| Crystal | Method | Remark | Result | observed |
|---|---|---|---|---|
| Ir<sub>3</sub>Lu/amorphous Al<sub>2</sub>O<sub>3</sub> gate stack | r²SCAN | a learned potential made the glass | work function of the parted electrode 3.07 eV; unrelaxed work of separation 2.69 J/m² | - |
| cubic TiRu(111) grown on orthorhombic Sb<sub>2</sub>S<sub>3</sub>(100) | r²SCAN+rVV10 | this method failed a lab check: work of separation | work of separation 2.94 J/m² | - |
| R-3c AlF3(11-20) on Fm-3m SrF2(110), fit 2 | r²SCAN+rVV10 | - | work of separation 0.779 J/m²; shortest distance across 1.72 Å; interface dipole 2.60 eV | - |
| cubic ScS(100) on a tetragonal Th<sub>2</sub>N<sub>2</sub>Te(103) substrate | r²SCAN+rVV10 with HSE06 band edges | this method failed a lab check: a barrier's change between two metals on one substrate | electron barrier 0.444 eV; hole barrier 1.60 eV | - |
| monoclinic LuNbO<sub>4</sub>(110) on a tetragonal Ca<sub>4</sub>As<sub>2</sub>O(001) substrate | r²SCAN+rVV10 with HSE06 band edges | - | valence offset (film less substrate) -4.00 eV; conduction offset (film less substrate) -0.656 eV | - |
| orthorhombic GeSe(100) grown on cubic BaSe(100) | r²SCAN+rVV10 | - | work of separation 0.538 J/m²; shortest distance across 2.94 Å; interface dipole 0.836 eV | - |
| hexagonal Ta<sub>4</sub>AlC<sub>3</sub>(0001) grown on cubic GaP(100), lattice match 2 | r²SCAN+rVV10 | this method failed a lab check: work of separation | work of separation 3.34 J/m² | - |
| cubic ZrO<sub>2</sub>(111) on a cubic SiC<sub>2</sub>N<sub>4</sub>(111) substrate | r²SCAN+rVV10 with HSE06 band edges | - | valence offset (film less substrate) -1.19 eV; conduction offset (film less substrate) -1.75 eV | - |
| MoOs/amorphous Al<sub>2</sub>O<sub>3</sub> gate stack | r²SCAN | a learned potential made the glass | work function of the parted electrode 4.12 eV; unrelaxed work of separation 2.29 J/m² | - |
| cubic AlSb(110) on a cubic InAs(110) substrate | r²SCAN+rVV10 with HSE06 band edges | - | valence offset (film less substrate) 0.186 eV; conduction offset (film less substrate) 1.45 eV | the interface of AlSb with InAs: valence band offset 0.13 eV (in size), conduction band offset 1.35 eV (in size) |
| cubic TiN(100) on a trigonal CaMg<sub>2</sub>As<sub>2</sub>(0001) substrate | r²SCAN+rVV10 with HSE06 band edges | this method failed a lab check: a barrier's change between two metals on one substrate | electron barrier 0.817 eV; hole barrier 1.03 eV | - |
| P-3m1 Sb2Te(0001) on C2/m As2Te3(001) | r²SCAN+rVV10 with HSE06 band edges | this method failed a lab check: a barrier's change between two metals on one substrate | electron barrier 0.369 eV; hole barrier 0.296 eV | - |
| orthorhombic SrZrO<sub>3</sub>(001) on an orthorhombic Ag<sub>2</sub>SO<sub>4</sub>(011) substrate | r²SCAN+rVV10 with HSE06 band edges | - | valence offset (film less substrate) 0.222 eV; conduction offset (film less substrate) 2.36 eV | - |
| orthorhombic PbZrO<sub>3</sub>(001) grown on orthorhombic BaTiO<sub>3</sub>(010) | r²SCAN+rVV10 | - | work of separation 1.21 J/m²; shortest distance across 2.10 Å; interface dipole 0.837 eV | - |
| cubic InTe(110) grown on hexagonal Pd<sub>2</sub>Si(11-21) | r²SCAN+rVV10 | - | work of separation 1.25 J/m²; shortest distance across 2.67 Å; contact potential -0.682 eV | - |
| orthorhombic SrSn(010) grown on cubic Nb(110) | r²SCAN+rVV10 | - | work of separation 1.54 J/m²; shortest distance across 2.95 Å; contact potential -2.50 eV | - |
| Fm-3m Al(110) on Pmn21 AgCu2PS4(110), fit 4 | r²SCAN+rVV10 | this method failed a lab check: work of separation | work of separation 0.880 J/m² | - |
| P63/mmc Os(10-10) on I4/mmm Sr4As2O(110) | r²SCAN+rVV10 | this method failed a lab check: work of separation | work of separation 1.71 J/m² | - |
| cubic GaP(110) grown on cubic RaF<sub>2</sub>(110), lattice match 3 | r²SCAN+rVV10 | - | work of separation 0.204 J/m²; shortest distance across 3.24 Å; interface dipole 0.240 eV | - |
| P-3m1 Ti2O(01-11) on F-43m InP(110) | r²SCAN+rVV10 with HSE06 band edges | this method failed a lab check: a barrier's change between two metals on one substrate | electron barrier 0.285 eV; hole barrier 1.10 eV | - |
| tetragonal CuMnAs(001) grown on trigonal Si<sub>3</sub>N<sub>4</sub>(10-10) | r²SCAN+rVV10 | - | shortest distance across 1.88 Å; interface dipole -0.259 eV | - |
| rhombohedral CuCrO<sub>2</sub>(01-12) on a tetragonal InGaP<sub>2</sub>(100) [zincblende (110)] substrate | r²SCAN+rVV10 with HSE06 band edges | - | valence offset (film less substrate) -0.598 eV; conduction offset (film less substrate) 0.882 eV | - |
| cubic MgIn<sub>2</sub>S<sub>4</sub>(100) on a tetragonal Cu<sub>2</sub>CdSnS<sub>4</sub>(001) substrate | r²SCAN+rVV10 with HSE06 band edges | - | valence offset (film less substrate) -1.96 eV; conduction offset (film less substrate) -0.300 eV | - |
| cubic K<sub>2</sub>PdCl<sub>6</sub>(110) grown on cubic BaSnO<sub>3</sub>(110) | r²SCAN+rVV10 | - | work of separation 0.365 J/m²; shortest distance across 2.42 Å; interface dipole 0.104 eV | - |